Simulation summary

water-solvated [Si(C2HO4)(OH)3(H2O)] complex, trigonal bipyramidal, singlet, ligand bound by 1 carboxyl O, protonated at carboxyl O; ligand, in any protonation state: oxalate by B3LYP-D4/C-PCM with no outer waters -> highest harmonic frequency 3818 cm-1
bare Si0.5Ge0.5(100), with buckled dimers (p(2×2)) versus amorphous SiO2 with 4.1 OH per nm², initial uptake of methylsilane with no inhibitor, P_prec = 10 Pa by transition-state theory on optB88-vdW//r2SCAN+rVV10 (no better than guessing on published processes) (remark: r2SCAN+rVV10 missed its lab check on sticking probabilities; first steps on ideal surfaces, not a film's selectivity; one patch of a glass that a learned potential made; the limits are for a further step that takes 1 s or no time; the slab has a lower form; this approach missed its lab check on selectivity) -> lower bound on log10 S at 500 °C (S being the uptake rate on bare SiGe divided by that on SiO2) 4.2, lower bound on log10 S at 600 °C (S being the uptake rate on bare SiGe divided by that on SiO2) 2.4, upper bound of the log10 uptake rate on bare SiGe relative to SiO2 at 500 °C 6.7, upper bound of the log10 uptake rate on bare SiGe relative to SiO2 at 600 °C 6.1
the reaction SiI2(CH3)2* → SiI2CH3* + CH3* on Mo(110) by harmonic transition-state theory on optB88-vdW//rev-vdW-DF2 (remark: the same calculation in rev-vdW-DF2 missed its lab check on barriers; the path may rise further; it probably has a faster way to split; only an estimate, as no saddle converged; further bonds break past the saddle) -> log10(kf/s⁻¹) at 200 °C 8.5, log10(kf/s⁻¹) at 300 °C 9.1, log10(kf/s⁻¹) at 400 °C 9.5, log10 of the backward rate constant in site⁻¹ s⁻¹ at 300 °C and unit coverages 5.8, log10 γ at 300 °C, γ = reaction probability per gas-surface collision 0.0
gaseous CdBr, name: cadmium monobromide by ωB97M-V//ωB97X-D3(BJ) -> E(cation//cation) − E(cation//neutral) -0.08 eV, energy of the relaxed anion relative to the anion at the neutral geometry -0.26 eV
amorphous multicomponent oxide with In, Ga and Zn cations in a mole ratio of 3:2:1, O atom (bonded to 2 In and 1 Ga; 3.07 Å from the defect) at an O vacancy holding one H (charge +1; as H on metal; the missing O was bonded to 2 In, 1 Ga and 1 Zn; nearest metals Ga at 1.9 Å, Zn at 2.5 Å, In at 2.7 Å, In at 3.1 Å and In at 3.6 Å) by HSE06 on r2SCAN geometries (remark: such values missed their lab check; a learned potential made the glass) -> ¹⁷O C_Q 5.54 MHz
monoclinic ZrO2 in P21/c, C atom occupying an O lattice site (C_O), charge -1, spin 1/2, on the O site with 4 Zr at a mean 2.21 Å, about C1 symmetry, nucleus: O with 4 Zr at 2.14 to 2.32 Å, 2.69 Å from the atom with the most spin by HSE06 (remark: this charge is never the stable one) -> p-projected spin magnetization within the atom's PAW sphere 0.025 electrons
Si(001)-(2×1):Cl at an in-plane strain of −3.0%, reaction C (second layer) + Si (top layer) → C (top layer) + Si (second layer) (direct exchange between the top two layers; the two bonded atoms swap places directly, with no adatom or vacancy to help), 2.22 nm² slab cell by r2SCAN+rVV10 (remark: not checked against measurements) -> energy barrier 3.70 eV, reverse barrier height with respect to an intermediate 2.33 eV
gaseous SiH(NsBu2), name: (di-sec-butylamido)hydridosilicon by ωB97M-V//ωB97X-D3(BJ) (remark: more diffuse functions might bind the anion more) -> Si 3p component of the MO hosting the attached electron after geometry relaxation of the anion 82 %, N 2p component of the MO hosting the attached electron after geometry relaxation of the anion 10 %, fraction of the relaxed anion's excess-electron orbital outside the occupied free-atom shells 6 %, RMS radius of the excess-electron orbital in the relaxed anion 2.4 Å
gas-phase dissociative electron attachment e⁻ + InH3(NMe3) → InH2(NMe3) + H⁻ by B2GP-PLYP-D3(BJ)//ωB97X-D3(BJ) (remark: not checked against measurements) -> reaction threshold energy from thermochemistry at 0 K 2.60 eV
RhAl (CsCl prototype), Σ5 (310)[001] symmetric tilt GB, Ta on Rh site, 1 solute atom per 0.84 nm² by RPBE (remark: not checked against measurements) -> E_seg,min (from a substitutional site in bulk RhAl, negative if bound) -1.79 eV
Ge dangling bond bonded to two Si atoms and one Ge atom near the interface between SiO2 and fully relaxed Si0.5Ge0.5(001), 0.9 Å into the Si0.5Ge0.5 from interface 1, total charge 0, reaction: Ge• + HF → Ge-F + H by LC-ωPBE (remark: one path at one site in one model; the released atom ends up bonded, not free; the products have a lower arrangement; not checked against measurements) -> energy change from the isolated neutral dangling bond and gaseous HF to the final state 0.37 eV
β-TiCu4, structure optimized with r2SCAN, axes chosen so that c > a > b by r2SCAN -> product of bulk resistivity and electron mean free path for current along a, with constant mean free path 17.6 ×10⁻¹⁶ Ω m², ρλ along the b axis at constant λ 12.4 ×10⁻¹⁶ Ω m², product of bulk resistivity and electron mean free path for current along c, with constant mean free path 18.9 ×10⁻¹⁶ Ω m², resistivity-mean free path product ρλ in the constant-λ approximation (from the orientationally averaged conductivity) 15.7 ×10⁻¹⁶ Ω m²
suspended 6-cation-layer-thick TiO2 membrane cut parallel to the (112) plane of anatase (I41/amd), 29 Å² surface cell, 1 × (one O swapped for 2 Cl) on each of the top and bottom faces by r2SCAN+rVV10 (remark: not checked against measurements) -> surface energy γ (mean of both faces, relative to the crystal and free HCl and H2O at 0 K) 0.65 J m⁻², ΔE per O → 2 Cl exchange vs. the bare slab (HCl in, H2O out, negative if favorable) -0.966 eV, magnitude of the vacuum potential step across the slab 0.00 eV, IP − IP_bare (each from the bulk valence band edge and averaged over both faces) 0.65 eV
formation of [TiO(C4H6O6)(H2O)4]²⁺ from [TiO(H2O)5]²⁺ and C4H6O6 in aqueous solution with release of H2O, ligand, in any protonation state: L-tartrate by ωB97M-V/C-PCM//B3LYP-D4 with no outer waters (remark: not checked against measurements, and ωB97M-V/SMD's mean absolute error on binding constants is 8.1 log units) -> log Keq at 25 °C -3.2
amorphous In-Ga-Zn oxide (In:Ga:Zn = 1:1:4), O atom (bonded to 1 In and 3 Zn; 3.08 Å from the defect) at interstitial H (charge +1; as a hydroxyl; nearest metals Zn at 2.3 Å, Ga at 2.5 Å, Zn at 2.5 Å, In at 2.6 Å and Zn at 2.9 Å) by r2SCAN (remark: such values missed their lab check; a learned potential made the glass; includes a lasting rearrangement of the glass) -> ¹⁷O C_Q -3.11 MHz, EFG asymmetry parameter η 0.53
InGaZnO4 in a low-density amorphous state at 5.53 g/cm³, metal with a share of the trapped electrons at an O vacancy (charge 0) by r2SCAN (remark: such values missed their lab check, which had only other elements; a learned potential made the glass; some sites may ionize in a larger cell; some sites include a lasting rearrangement of the glass) -> average absolute ¹¹⁵In quadrupole coupling constant C_Q over 25 sites occupied by In 270 MHz, lower end of the range of ¹¹⁵In C_Q magnitudes at 25 indium sites 91 MHz, largest absolute ¹¹⁵In quadrupole coupling constant C_Q among 25 sites where the atom is In 432 MHz, site-to-site variation in the absolute ¹¹⁵In quadrupole coupling constant C_Q (1σ, 25 indium sites) 84 MHz, mean magnitude of the ¹¹⁵In quadrupolar coupling constant C_Q over the 3 sites coordinated by 3 O 294 MHz, mean magnitude of the ¹¹⁵In quadrupolar coupling constant C_Q over the 20 sites coordinated by 4 O 268 MHz
the gas-phase dissociation CH2FCHF2 → CHF2 + CH2F, parent molecule: 1,1,2-trifluoroethane by r2SCAN-D4//ωB97X-D3(BJ) (remark: not checked against measurements) -> bond dissociation energy D_0 3.63 eV
appearance of Br⁺ from gas-phase HBr under electron impact (co-products: H + 2 e⁻) by r2SCAN-D4//ωB97X-D3(BJ) (remark: not checked against measurements) -> reaction threshold energy from thermochemistry at 0 K 15.50 eV
gas-phase reaction CH3NHCN → CH2NCN + H2 by ωB97M-V//PBE0-D3(BJ) (remark: this method missed its lab check on main-group barriers) -> activation enthalpy at 298 K (one step) 397.3 kJ mol⁻¹
wurtzite AlN in P63mc, P on Al's site, charge +1, spin 1/2, about Cs symmetry, nucleus: P with 4 N at 1.75 to 1.84 Å, part of the defect and with the most spin by r2SCAN on HSE06 geometries (remark: this charge is never the stable one; the isotropic part lacks core polarization) -> ³¹P isotropic hyperfine interaction a_iso 1087 MHz, dipolar ³¹P hyperfine coupling T (A∥ = A_iso + 2T) 114 MHz
single Fe atom on free-standing ML 1T-SnS2 with a top-bottom S vacancy pair at the shortest possible separation by RPBE on r2SCAN+rVV10 geometries (remark: the same calculation in r2SCAN+rVV10 missed its lab check; a lower state that displaces an atom of the sheet isn't counted) -> Eb at the lowest-energy site, relative to the free atom (positive = bound) 3.59 eV, energy of the lowest-energy site referenced to the adatom on the pristine sheet -0.44 eV
gaseous SiF2(NMe2)⁺, singlet, cation of: (dimethylamido)difluorosilicon by ωB97X-D3(BJ) -> Si–F distance (center to ligand) 1.542 Å, silicon–nitrogen distance 1.615 Å, ∠F–Si–F 115 deg, F–Si–N interatomic angle 122 deg
Langmuir–Hinshelwood step cyclo[CH(O)CHCHCHCH](a) + O(a) → cyclo[CCH(O)CHCHCH](a) + OH(a) over Rh(211) by optB88-vdW//rev-vdW-DF2 (remark: the same calculation in rev-vdW-DF2 missed its lab check) -> activation energy relative to the separately adsorbed reactants 1.50 eV
(2×1)-reconstructed Si0.5Ge0.5(100) surface with one H bonded to each dimer atom and 4.9 HCl per nm² added afterward, recoil ejection of Cl from the surface, PKA: outermost Cl with 1 Cl–Si bond to the surface, direction: outward normal, cell: 1.22 nm², temperature: 0 K by r2SCAN (remark: Bader's method divides the host's own bonds unreliably) -> pre-recoil average Bader net charge of the silicon atoms bonded to it 2.17 e